the gas-phase reaction SbCl3(PMe3) → SbCl3 + PMe3
functional: ωB97M-V//PBE0-D3(BJ)
remark: not checked against measurements
DH_298 (bond dissociation enthalpy): 50.4 kJ mol⁻¹
ΔG_rxn at 298 K and 1 bar: 2 kJ mol⁻¹
ΔG_rxn at 500 K and 1 bar: -34 kJ mol⁻¹
ΔG_rxn at 700 K and 1 bar: -69 kJ mol⁻¹

BiPh3 adsorbed on bare Cu(111), coverage 0.67 per nm², intact
functional: r²SCAN+rVV10
remark: at best metastable, as a reacted form is lower in r2SCAN+rVV10
distortion energy of the surface on adsorption: 0.02 eV
adsorbate contribution to the deformation energy: 0.33 eV
interaction energy of the deformed adsorbate and surface: -2.20 eV
nonlocal vdW term of the adsorption energy: -1.17 eV

reaction Co(EtCp)* + H* → Co* + EtCpH* on Co(0001), EtCpH: 1-ethylcyclopentadiene
functional: harmonic transition-state theory on r²SCAN+rVV10//rev-vdW-DF2
remark: the same calculation in rev-vdW-DF2 missed its lab check on barriers; only an estimate, as no saddle converged
log10 k_fwd (s⁻¹ per site, unit coverages) at 200 °C: -12.3
log10 k_fwd (s⁻¹ per site, unit coverages) at 300 °C: -8.1
log10 k_fwd (s⁻¹ per site, unit coverages) at 400 °C: -5.0
300 °C reverse rate constant per site at unit coverages, log10(k/s⁻¹): -0.2

Si(100)-p(2×2) (clean, buckled dimers), band of the Si-N stretch of N bonded to two C and Si (mixed with the motion of the slab's own bonds; one mode per cell) at the reacting site after the step Hf(NEtMe)4 → Hf(NEtMe)3* + NEtMe*, computational cell 1.2 nm² in area
functional: r²SCAN+rVV10
remark: not checked against measurements; this method's intensities are noisy on Si and Ge, and weak ones by twofold or more; the product may have lower forms
infrared intensity per cell for polarization perpendicular to the surface: 3.0 km/mol

a shorted capacitor of wurtzite Al0.67Sc0.33N (0001) between Al(111) electrodes, 10 cation planes thick, ordered alloy with zigzag chains of the rarer cation, fcc Al strained to fit the film, abrupt single-domain model, planes counted from the interface that the polarization points away from
functional: r²SCAN+rVV10
remark: not checked against measurements; an electrode reconstructed
g(E_F) for cation layer 1: 0.029 per eV per cation
g(E_F) for cation layer 2: 0.0038 per eV per cation
g(E_F) for cation layer 3: 0.00051 per eV per cation
g(E_F) for cation layer 4: 9.8e-05 per eV per cation
g(E_F) for cation layer 5: 2.1e-05 per eV per cation
g(E_F) for cation layer 6: 3.6e-05 per eV per cation

second transition state for Si-N bond cleavage in the silicon nitride cluster model Si(NH2)3-NHSiH3 by HF in water, 3 further explicit waters, etchant at 1 mol/L, associative path; at this point: H transfer
functional: B3LYP-D4/C-PCM
Si(central)–N(leaving) bond length: 1.851 Å
imag. freq. (abs. value): 276 cm^-1

a-WO3 surface (4.1 OH nm⁻²) representing the native oxide of tungsten, reaction O-H* + HfCp2Me2 → O-Hf(C5H5)Me2* + CpH (HfCp2Me2 = bis(cyclopentadienyl)dimethylhafnium), 1.46 nm² of surface per supercell
functional: r²SCAN+rVV10
remark: not checked against measurements; one patch of a glass that a learned potential made
ΔE_rxn (separated reactants → separated products): -0.76 eV

gaseous Rh(CH2CHCH2)2(N(CH3)2)
functional: ωB97X-D3(BJ)
magnitude of the dipole moment: 1.62 D

amorphous Si3N4 with surface densities of 4.3 NH2 and 4.3 NH per nm², bis(ethylcyclopentadienyl)ruthenium adsorbed on a full inhibitor layer of 2,2,6,6-tetramethyl-3,5-heptanedione (enol) (bound by Hthd + NH2* → C11H19O2* + NH3; 1.7 per nm²), less one molecule per cell,, 10 Pa gas pressure, 1.16 nm² cell
functional: transition-state theory on r²SCAN+rVV10
remark: not checked against measurements; crowded by its periodic images; one patch of a glass that a learned potential made; the reference layer relaxed to a lower form; the slab has a lower form; with estimated vibrations
lg θ_eq for molecular adsorption at 250 °C, with no reactions considered: -5.1

substitutional fluorine impurity (F_O) in amorphous In-Ga-Zn-O of composition In:Ga:Zn = 1:4:1, averaged across sites, E_F at the CBM, relative to half the F2 and half the O2 energies
functional: DD-PBE0
remark: a learned potential made the glass; not checked against measurements
formation energy in charge state +1: 0.08 eV

reaction Mo(CH2CHCH2)Cp(CO)2* + O* → Mo(cyclo[CCHCHCHCH])(CH2CHCH2)(CO)2* + OH* on Mo(110)
functional: optB88-vdW//rev-vdW-DF2
remark: the same calculation in rev-vdW-DF2 missed its lab check
activation barrier with respect to the separately adsorbed reactants: 1.70 eV

gas-phase ion-pair formation e⁻ + NbO(OMe)3 → NbO(OMe)2⁺ + OCH3⁻ + e⁻
functional: ωB97M-V//ωB97X-D3(BJ)
remark: not checked against measurements
thermochemical threshold E_th(0 K): 10.22 eV

low quartz (silicon(IV) oxide), vacancy–vacancy defect pair (VO–VO), charge-state-specific ground-state geometry
functional: HSE06 hybrid DFT
remark: not checked against measurements
hydrostatic strain-induced shift in formation energy for charge state q = 0 at ΔV/V = -1.5%: -82 meV
hydrostatic strain-induced shift in formation energy for charge state q = 0 at ΔV/V = +1.5%: 91 meV
E_form(ε_biax = -2%) − E_form(ε_biax = 0), (001) plane, q = 0: -177 meV
E_form(ε_biax = +2%) − E_form(ε_biax = 0), (001) plane, q = 0: 240 meV
strain-induced shift in formation energy for the lowest-energy defect orientation, uniaxial stress along [100], -1% strain, q = 0: -68 meV
strain-induced shift in formation energy for the lowest-energy defect orientation, uniaxial stress along [100], +1% strain, q = 0: 9 meV

t-ZrO2 (001) slab in vacuum (P42/nmc, 6 cation layers), indexing cell 3.6 × 3.6 × 5.2 Å, biaxial strain: +3%, adsorbates: none, symmetry: constrained
functional: r²SCAN+rVV10
remark: not checked against measurements; keeps its phase only while its symmetry is held
γ_surf (mean of both faces, relative to the equally strained crystal): 1.62 J m⁻²
total energy minus that of the strain-free bulk P21/c structure: 629.2 meV per cation
ΔE above the lowest-energy configuration found for the same film: 71 meV per cation
abs(E_vac(top face) − E_vac(bottom face)): 0.00 eV

Pd2Si (dipalladium silicide) (P-62m)
functional: r²SCAN + SOC
remark: not checked against measurements; the phonons aren't converged
e-ph coupling constant: 0.366
λ_tr (∥ a): 0.394
λ_tr,c: 0.435
ω_log: 9.03 meV

HF on clean Ge(100)-p(2×2) with buckled dimers, undissociated, 0.78 molecules/nm²
functional: ωB97M-V//r²SCAN+rVV10
remark: the same calculation in r2SCAN+rVV10 missed its lab check
E_ads (negative for stable adsorption): -0.33 eV